First-principles data

hybrid DFT (HSE06) run on bixbyite In2O3 [Ia-3], Ag on In's site, charge +1, spin 1/2, on the In site with 6 O at a mean 2.18 Å, about Ci symmetry, nucleus: In with 6 O at 2.12 to 2.26 Å, 3.37 Å from the atom with the most spin, mean of 2 alike (remark: the isotropic part lacks core polarization) finished: principal ¹¹⁵In hyperfine value (smallest in size) = -50.6 MHz, principal ¹¹⁵In hyperfine value (middle in size) = -52.1 MHz, principal ¹¹⁵In hyperfine value (largest in size) = -53.5 MHz
hybrid DFT (HSE06) run on zinc blende indium(III) phosphide, P vacancy adjacent to Mg on the In site (V_P–Mg_In), charge +1, spin 1/2, about C3v symmetry, nucleus: In with 4 P at 2.55 to 2.59 Å, 4.03 Å from the atom with the most spin, mean of 3 alike (remark: this charge is never the stable one; the isotropic part lacks core polarization) finished: principal ¹¹⁵In hyperfine value (smallest in size) = 27.0 MHz, principal ¹¹⁵In hyperfine value (middle in size) = 27.6 MHz, principal ¹¹⁵In hyperfine value (largest in size) = 35.8 MHz